Computed values

compound  space group  case  theory  result
tetragonal ordered AlSb0.5As0.5  P-4m2, #115  magnesium substituting for aluminum (Mg_Al), ordered phase of the alloy  r2SCAN+rVV10  Q_Bader(Mg), q = -1 1.57 e
O-modified Al(100) (0.8 O nm⁻² added to the bare surface)  -  recoil ejection of O from the surface, single trajectory, topmost O bonded to 3 Al atoms of the slab and given 9.129 eV of kinetic energy along the outward normal, 1.27 nm² supercell, T = 0 K  r2SCAN molecular dynamics  normal translational energy En of O at time 5.24 fs 8.00 eV; normal translational energy En of O at time 11.12 fs 5.58 eV; normal translational energy En of O at time 17.1 fs 3.61 eV; normal translational energy En of O at time 26.12 fs 2.33 eV; normal translational energy En of O at time 36.97 fs 1.67 eV; normal translational energy En of O at time 47.34 fs 1.32 eV